tetragonal WZn$_{3}$N$_{4}$ (I$\bar{4}$2m) | MACE-MPA-0 (machine-learned potential) | lowest optical phonon frequency at Γ (imaginary shown as negative) 130.0 cm^-1
rhombohedral Cu$_{3}$LiNa$_{2}$Ge$_{6}$ (R32) | PET-OMat-S (machine-learned potential) | lowest optical phonon frequency at Γ (imaginary shown as negative) -25.18 cm^-1
rhombohedral ZnScInO$_{4}$ (R3m) | DFT-PBEsol | lowest optical phonon frequency at Γ (imaginary shown as negative) 79.27 cm^-1 | direction-averaged optical dielectric constant 4.652 | n$_{avg}$ (long-wavelength limit, mean over directions) 2.157
TaAu (Cmme) | DFT-PBEsol | lowest optical phonon frequency at Γ (imaginary shown as negative) 46.28 cm^-1
tetragonal Ga$_{2}$Rh$_{2}$La (P4/nmm) | PET-OMat-S (machine-learned potential) | lowest optical phonon frequency at Γ (imaginary shown as negative) 28.09 cm^-1
Rb3NbO8 (I-42m) | DFT-r2SCAN | lowest optical phonon frequency at Γ (imaginary shown as negative) 41.80 cm^-1 | direction-averaged optical dielectric constant 2.669 | n$_{avg}$ (long-wavelength limit, mean over directions) 1.634 | n$_{e}$ − n$_{o}$ -0.001
tetragonal NbRb$_{2}$FrTe$_{4}$ (I$\bar{4}$2m) | PET-MAD-S 1.6 (machine-learned potential) | lowest optical phonon frequency at Γ (imaginary shown as negative) 27.95 cm^-1
Mg4S2I3Br (Cm) | r²SCAN+D3(BJ)-ATM | lowest optical phonon frequency at Γ (imaginary shown as negative) 51.19 cm^-1 | direction-averaged optical dielectric constant 4.161 | n$_{avg}$ (long-wavelength limit, mean over directions) 2.040
trigonal V$_{2}$CrBaAgNaO$_{8}$ (P3m1) | PET-OMat-S (machine-learned potential) | lowest optical phonon frequency at Γ (imaginary shown as negative) -112.3 cm^-1
AlB2-type tantalum diboride, +3.6% uniaxial strain along [11-20] | DFT-PBEsol | lowest optical phonon frequency at Γ (imaginary shown as negative) 364.2 cm^-1
rocksalt scandium nitride (Fm$\bar{3}$m), +1% biaxial strain in the (001) plane, other dimensions held | DFT-r2SCAN | lowest optical phonon frequency at Γ (imaginary shown as negative) 275.0 cm^-1
tetragonal Al$_{4}$Ga$_{3}$PdCa$_{2}$ (P$\bar{4}$m2) | PET-OMat-S (machine-learned potential) | lowest optical phonon frequency at Γ (imaginary shown as negative) 51.13 cm^-1
orthorhombic SnCoCuAg (Pmmm), +3% shear strain between [010] and [100] | DFT-HSE06 | lowest optical phonon frequency at Γ (imaginary shown as negative) 72.62 cm^-1
monoclinic C$_{22}$H$_{14}$N$_{2}$ (P2$_{1}$/c) | rVV10 | lowest optical phonon frequency at Γ (imaginary shown as negative) 38.39 cm^-1
monoclinic K$_{6}$H$_{2}$ClF$_{3}$ (Cm) | DFT-PBEsol | lowest optical phonon frequency at Γ (imaginary shown as negative) 59.99 cm^-1 | direction-averaged optical dielectric constant 2.350 | n$_{avg}$ (long-wavelength limit, mean over directions) 1.533
rhombohedral HgP$_{2}$ (R3m) | rev-vdW-DF2 | lowest optical phonon frequency at Γ (imaginary shown as negative) 24.60 cm^-1
TiCu2Al (P4/mmm) | DFT-HSE06 | lowest optical phonon frequency at Γ (imaginary shown as negative) 139.5 cm^-1
Cd2Hg3Te5 (I-4m2) | PET-OMat-S+D3(BJ) (machine-learned potential) | lowest optical phonon frequency at Γ (imaginary shown as negative) 17.12 cm^-1
tetragonal NiCoCaSi$_{2}$ (I$\bar{4}$m2) | DFT-r2SCAN | lowest optical phonon frequency at Γ (imaginary shown as negative) 202.0 cm^-1
rhombohedral TlScK$_{2}$I$_{6}$ (R3) | PET-MAD-S 1.6+D3(BJ) (machine-learned potential) | lowest optical phonon frequency at Γ (imaginary shown as negative) 15.16 cm^-1
C15 Al$_{2}$Sc, on the lattice of UAl2 | MACE-MPA-0 (machine-learned potential) | lowest optical phonon frequency at Γ (imaginary shown as negative) 149.1 cm^-1
tetragonal InCuSeS (P$\bar{4}$) | PET-MAD-S 1.6 (machine-learned potential) | lowest optical phonon frequency at Γ (imaginary shown as negative) 46.43 cm^-1
cubic In$_{7}$Ti (Fm$\bar{3}$m) | SevenNet-l3i5 (machine-learned potential) | lowest optical phonon frequency at Γ (imaginary shown as negative) 25.75 cm^-1
orthorhombic Ir$_{2}$VTa$_{3}$ (Fmm2) | DFT-PBEsol | lowest optical phonon frequency at Γ (imaginary shown as negative) 85.36 cm^-1